{"formula": "clean NiAl(110)", "case": "ordered monolayer of the carboxylic acid C7HF5O2 (R-COOH → RCOO* + ½ H2, R = pentafluorophenyl), 4.33 × 10¹⁴ molecules/cm², 2 per cell", "xc": "rev-vdW-DF2", "remark": "this kind of calculation missed its lab check; such changes were mostly too negative", "change in work function after coating (Δφ) [eV]": -0.15}
{"formula": "Ge(100)-(2×1) whose dimer atoms each bear one H, after 12.5 O per nm² have adsorbed", "case": "reaction O(g) → O(surface), A = 1.28 nm² per surface cell", "xc": "RPBE//r²SCAN+rVV10", "remark": "r2SCAN+rVV10 missed its lab check on metals; a rebuilt layer, which a real surface needn't reach", "average reaction energy from zero to this coverage [eV]": -5.25}
{"formula": "zinc blende ZnO doped with Ce on 2.08% of cation sites, charge-compensated by cation vacancies on 2.08% of cation sites", "case": "fully relaxed Zn46CeO48 supercell, one special quasi-random structure", "xc": "LDA", "remark": "not checked against measurements", "a [Å]": 4.492}
{"formula": "TiF2(OH)3(H2O)²⁻ (aq)", "case": "octahedrally coordinated, doublet spin state", "xc": "B3LYP-D4/C-PCM with 12 explicit outer waters", "mean bond length ⟨Ti–F⟩ [Å]": 2.042, "average Ti–O(hydroxide) bond length [Å]": 2.015, "average Ti–OH₂ bond length [Å]": 2.343, "number of solute–outer water hydrogen bonds with the solute as donor": 4, "number of H-bonds accepted by the solute from the outer waters": 9}
{"formula": "4H-SiC (space group P6₃mc) in which S replaces 2.78% of the C atoms (1.3×10²¹ cm⁻³)", "case": "supercell with periodic neutral dopants, hexagonal site, 4 nearest-neighbour Si, lattice vectors of the undoped host (r2SCAN), site symmetry m, scalar-relativistic (no SOC)", "xc": "r2SCAN", "remark": "not checked against measurements; another form is close in energy, and other methods may prefer it", "theoretical mean energy of the in-gap impurity band above the valence band maximum [eV]": 2.04, "theoretical energy of the in-gap impurity band bottom with respect to the valence band edge [eV]": 1.78, "theoretical upper edge of the in-gap impurity band relative to the VBM [eV]": 2.28, "fractional occupation of the impurity band in the band gap [%]": 100, "degree of localisation on S of the impurity band in the gap [%]": 3, "projection of the in-gap impurity band onto the atoms adjacent to S [%]": 24}
{"formula": "third transition state in the aqueous cleavage of the Ge-O bond of GeF3-OSi(OH)3 (a cluster model of a silicate of Ge) by F⁻", "case": "3 further explicit waters, etchant at 1 mol/L, associative path; at this point: 2 H transfers", "xc": "B3LYP-D4/C-PCM", "Ge-O bond distance (bond to the leaving group) [Å]": 1.958, "imaginary frequency magnitude [cm⁻¹]": 446}
{"formula": "bare WC(0001), ending in W", "case": "ordered monolayer of the carboxylic acid C5H10O2 (R-COOH → RCOO* + ½ H2, R = butyl), 3.9 × 10¹⁴ molecules/cm², 2 per cell", "xc": "BEEF-vdW on rev-vdW-DF2 geometries", "remark": "not checked against measurements", "work function of the bare surface [eV]": 5.11}
{"formula": "initially bare monoclinic HfO2(-111), then modified (added HCl: 0.8 per nm²)", "case": "recoil ejection of Cl from the surface, kick along the outward normal to the Cl atom, which has 3 Cl-Hf bonds to the surface and is outermost, 1.31 nm² cell at 0 K, one trajectory after a recoil of 6.194 eV", "xc": "r²SCAN molecular dynamics", "peak retarding force on the recoiling chlorine atom [eV/Å]": 1.77, "height of the Cl atom above its initial position when the force peaks [Å]": 0.75, "exit angle relative to the surface normal as the chlorine breaks free [degrees]": 2, "lateral kinetic energy of the Cl atom as it clears the surface [eV]": 0.00, "kinetic energy in the slab upon escape of the chlorine atom [eV]": 0.20, "maximum substrate atom displacement at the moment of Cl escape [Å]": 0.41}
{"formula": "amorphous Ga-Zn mixed oxide with a molar Ga-to-Zn ratio of 2:1", "case": "O atom (bonded to 3 Ga; 3.85 Å from the defect) at an O vacancy (charge 0; the missing O was bonded to 2 Ga and 1 Zn; nearest metals Ga at 1.5 Å, Ga at 1.7 Å, Zn at 2.6 Å, Zn at 3.2 Å and Ga at 3.6 Å)", "xc": "r2SCAN", "remark": "not checked against measurements; a learned potential made the glass; with the core hole its sign may differ", "O 1s BE shift (initial state only) vs. mean O BE of the defect-free film [eV]": -0.05, "initial-state chemical shift of the O 1s XPS binding energy from the same atom's defect-free value [eV]": -0.02}
{"formula": "alpha-aluminium oxide", "case": "pair made of substitutional La on the Al site and interstitial O (La_Al–O_i), charge +2, spin 1, about C1 symmetry, nucleus: La with 11 O at 2.11 to 3.06 Å, part of the defect, 4.18 Å from the atom with the most spin", "xc": "DD-PBE0 on HSE06 geometries", "remark": "the isotropic part lacks core polarization", "¹³⁹La isotropic hyperfine coupling constant [MHz]": 13.5, "b(¹³⁹La) (A∥ = a_iso + 2b) [MHz]": 15.5}
{"formula": "cubic Y2O3", "sg": "Ia-3", "case": "Cu on Y's site, on the Y site with 6 O neighbours at a mean 2.28 Å, net spin 2 μB at charge +2 and 1 μB at charge +1", "xc": "HSE06", "remark": "the same atoms are lower as another defect", "mass-weighted structural difference ΔQ = (Σ mi ΔR_i²)^½ between charge states +2 and +1 [amu^½ Å]": 2.55, "largest single-atom relaxation between charge states +2 and +1 [Å]": 0.16}
{"formula": "aqueous-phase ligand substitution step [TiO(OH)4]²⁻ + C6H6O ⇄ [TiO(C6H5O)(OH)3]²⁻ + H2O", "case": "ligand, in any protonation state: phenolate", "xc": "ωB97M-V/SMD//B3LYP-D4 with 12 explicit outer waters", "remark": "not checked against measurements, and ωB97M-V/SMD's mean absolute error on binding constants is 2.5 log units", "decimal logarithm of the equilibrium constant K at 25 °C": 1.4, "ΔrG° at 25 °C [kJ/mol]": -8.2}
{"formula": "As dangling bond (backed by two Ga) with added OH near the interface of Al2O3 on As-terminated GaAs(001)", "case": "top interface Al2O3/GaAs(001) with As termination, no. 1, 0.7 Å on the GaAs side", "xc": "r2SCAN", "remark": "one site in one model; shallow levels aren't counted; a lower structure may be missing; the passivant doesn't stay bonded at the defect; the defect moves or rebonds away from this site", "stable charge from the valence band maximum to the conduction band minimum of GaAs [e]": 0.00}
{"formula": "zircon (ZrSiO4)", "case": "pair made of substitutional Al on the Si site and an O vacancy (Al_Si–V_O), charge 0, spin 1/2, about Cs symmetry, nucleus: O with 1 Si at 1.63 Å and 2 Zr at 2.07 to 2.28 Å, 5.51 Å from the atom with the most spin", "xc": "HSE06", "atomic p spin population ρp (PAW sphere) [electrons]": 0.003}
{"formula": "the transition state of the gas-phase protolysis SiF(NH2)3 + NH3 → Si(NH2)4 + HF", "case": "singlet path", "xc": "ωB97X-D3(BJ)", "distance between the H and F atoms of the bond being made [Å]": 1.37, "Mayer bond order of the developing hydrogen–fluorine bond": 0.28}
{"formula": "hydrogen interstitial in a-Ga2O3", "case": "simulation cell of 180 atoms, sample ID 5", "xc": "HSE06 (relaxed in HSE06) + transition-state theory with r²SCAN prefactors", "remark": "a learned potential made the glass; the activation energy is too high, to judge by measurements", "log₁₀ Dq (cm² s⁻¹), q = +1, at 100 °C": -19.0, "log₁₀ Dq (cm² s⁻¹), q = +1, at 200 °C": -15.3, "log₁₀ Dq (cm² s⁻¹), q = +1, at 300 °C": -12.9, "log₁₀ Dq (cm² s⁻¹), q = +1, at 400 °C": -11.2}
{"formula": "SiCl4(ads) on C54-TiSi2(111) (Si-term., 5.9 I/nm² preadsorbed)", "case": "lateral cell area: 1.36 nm²", "xc": "RPBE//rev-vdW-DF2", "remark": "the same calculation in rev-vdW-DF2 missed its lab check on clean surfaces; the layer has a lower arrangement that the search missed", "Ead (negative = bound) [eV]": 0.45, "weakening of adsorption relative to the clean surface (positive if weaker) [eV]": 0.24}
{"formula": "F on O's site in amorphous In-Ga-Zn oxide (In:Ga:Zn = 10:1:1)", "case": "at an O site originally bonded to Zn at 2.03 Å, In at 2.13 Å, In at 2.16 Å, In at 2.37 Å", "xc": "HISS", "remark": "a learned potential made the glass; not checked against measurements; one site in one model; one of its charges may have a lower form; includes a lasting rearrangement of the glass", "E_CBM - E(-/+) [eV]": -0.47}
{"formula": "α-calcium difluoride", "case": "substitutional Rh on the Ca site (Rh_Ca)", "xc": "r2SCAN", "rhodium Bader net charge at a total defect charge of -3 [e]": -0.53, "rhodium Bader net charge at a total defect charge of -5 [e]": -1.70}
{"formula": "cadmium(II) selenide", "sg": "P6_3mc", "case": "substitutional Sb solute on the Se site at the (0001) deformation fault (I2), charge q = -1, vs. the same site in the bulk on the polar fault's lower-energy side", "xc": "PBEsol on rescaled r²SCAN geometries (VASP)", "remark": "not checked against measurements; uncertain by about 0.01 eV from the potential step across the fault", "segregation energy E_seg (negative if favorable) in locally cubic stacking, 0.4 Å from the fault center on the anion-face side [eV]": 0.007, "site energy ΔE in a cubic stacking environment, 3.1 Å from the centre of the planar defect towards the cation-terminated face [eV]": -0.006}
{"formula": "monoclinic zirconium oxide", "sg": "P2_1/c", "case": "pair made of substitutional Cl on the O site and substitutional Nb on the Zr site (Cl_O–Nb_Zr), charge 0, spin 1, on the O site with 3 Zr at a mean 2.09 Å, about C1 symmetry, nucleus: Cl with 1 Nb at 2.36 Å, 2 Zr at 2.44 to 2.62 Å and 3 O at 2.65 to 2.71 Å, part of the defect, 2.36 Å from the atom with the most spin", "xc": "HSE06", "remark": "the isotropic part lacks core polarization; in a test radical the isotropic part was over 25% off the all-electron value", "isotropic part of the ³⁵Cl hyperfine interaction [MHz]": -2.69, "³⁵Cl dipolar hyperfine constant T (A∥ = a_iso + 2T) [MHz]": -1.08}
{"formula": "hexagonal MoSi2(10-11) surface (Si-terminated) containing one S-on-Mo point defect at a depth of 2.4 Å", "case": "S shifts off the site during geometry optimization", "xc": "RPBE on rescaled rev-vdW-DF2 geometries", "remark": "the same calculation in rev-vdW-DF2 missed its lab check on pure metals; metastable, as a structure with a displaced host atom lies over 1 eV lower", "E_f(S_Mo) referenced to H2S(g) − H2(g) and solid Mo [eV]": 4.08, "seg. energy (ref. like site at depth 4.6 Å, negative favors this site) [eV]": -0.31}
{"formula": "bare Cu(110)", "case": "ordered monolayer of the amine C8H19N (R-NH2 → RNH2*, R = octyl), 4.46 molecules per nm², 2 per cell", "xc": "optB88-vdW on rev-vdW-DF2 geometries", "remark": "not checked against measurements; a thicker slab binds a little more weakly", "per-molecule reaction energy ΔEr (from the uncoated surface and gaseous reactant, ΔEr < 0 favorable) [eV]": -1.64}
{"formula": "amorphous In-Ga mixed oxide with a molar In-to-Ga ratio of 1:2", "case": "O atom (bonded to 3 In and 1 Ga; 3.18 Å from the defect) at an O vacancy holding one H (charge +1; as H on metal; the missing O was bonded to 2 In and 2 Ga; nearest metals Ga at 1.9 Å, In at 2.1 Å, In at 2.3 Å, Ga at 2.5 Å and Ga at 3.7 Å)", "xc": "HSE06 on r²SCAN geometries", "remark": "such values missed their lab check; a learned potential made the glass; the structure isn't a minimum in HSE06", "C_Q(¹⁷O) [MHz]": 3.05}
{"formula": "α-quartz silicon dioxide", "sg": "P3_221", "case": "pair made of substitutional Mg on the Si site and interstitial Na (Mg_Si–Na_i), charge 0, spin 1/2, about C1 symmetry, nucleus: Si with 4 O at 1.60 to 1.64 Å, 1.64 Å from the atom with the most spin", "xc": "DD-PBE0 on HSE06 geometries", "net unpaired spin inside the atomic Voronoi polyhedron [electrons]": -0.001}
{"formula": "amorphous Ga-Zn mixed oxide with a molar Ga-to-Zn ratio of 1:1", "case": "Zn atom (bonded to 4 O; 3.78 Å from the defect) at interstitial H (charge -1; as H on metal; nearest metals Zn at 1.7 Å, Zn at 1.8 Å, Ga at 3.0 Å, Ga at 3.1 Å and Ga at 3.1 Å)", "xc": "LAK on r²SCAN geometries", "remark": "such values missed their lab check; a learned potential made the glass; usually not the lowest form at this charge", "zinc-67 quadrupolar coupling C_Q [MHz]": 34.2}
{"formula": "gas-phase reaction RuOF4 + (CH3)2NNH2 → RuO(CH3N(CH3)NH)F3 + HF", "xc": "transition-state theory with Eckart tunneling on PBE0-D3(BJ)//ωB97X-D3(BJ)", "remark": "the same calculation in ωB97M-V missed its lab check on rates; in ωB97M-V at 300 °C it's limited by collisions, so only an upper bound; overstated, as the saddle lies below the reactants", "log10 rate constant (cm3 molecule-1 s-1, 100 °C, high-P limit)": -9.5, "log10 rate constant (cm3 molecule-1 s-1, 200 °C, high-P limit)": -9.4, "log10 rate constant (cm3 molecule-1 s-1, 300 °C, high-P limit)": -9.4, "log10 rate constant (cm3 molecule-1 s-1, 400 °C, high-P limit)": -9.4}
{"formula": "ruthenium metal", "sg": "P6_3/mmc", "case": "interstitial B paired with interstitial C, 96-site cell, pair separation 1.78 Å, 3 common host neighbours, B with 6 and C with 6 Ru neighbours", "xc": "r2SCAN", "remark": "not checked against measurements; may not be converged with the cell's size", "binding energy (positive for attraction) [eV]": -0.232}
{"formula": "diamond cubic elemental silicon", "sg": "Fd-3m", "case": "pair made of a substitutional Al impurity and a substitutional N impurity (Al_Si–N_Si), charge -1, Cs symmetry, atom: the defect's N, with 2 Si and 1 Al as neighbours", "xc": "r2SCAN", "on-site IFC along the stiffest principal axis (rest of the lattice fixed) [eV/Å²]": 23.1, "on-site force constant along the intermediate principal axis (all other atoms fixed) [eV/Å²]": 17.0, "lowest eigenvalue of the single-atom Hessian (all other atoms frozen) [eV/Å²]": 4.56}
{"formula": "NH3 adsorbed on Rh(111) with a precoverage of 9.9 CO nm⁻²", "case": "lateral cell area: 1.01 nm²", "xc": "RPBE//rev-vdW-DF2", "remark": "the same calculation in rev-vdW-DF2 missed its lab check on clean surfaces", "Ead (negative = bound) [eV]": -0.56, "weakening of adsorption relative to the clean surface (positive if weaker) [eV]": 0.03}
{"formula": "hexagonal La2O3", "sg": "P-3m1", "case": "C on La's site, net spin 1 μB at charge +2 and 0 μB at charge +1", "xc": "DD-r²SCAN", "remark": "the same atoms are lower as another defect; such barriers missed their lab check, and real ones can be far lower", "classical barrier for electron capture at charge state +2 (configuration-coordinate diagram) [eV]": 1.46}
{"formula": "bare Pt(111) substrate", "case": "ordered monolayer of the sulfonic acid C4H10O3S (R-SO3H → RSO3* + ½ H2, R = butyl), 3.75 × 10¹⁴ molecules/cm², 1 per cell", "xc": "rev-vdW-DF2", "remark": "this kind of calculation missed its lab check", "film thickness from the topmost atom of the uncoated substrate to the topmost atom of the monolayer, ignoring hydrogen [Å]": 6.5}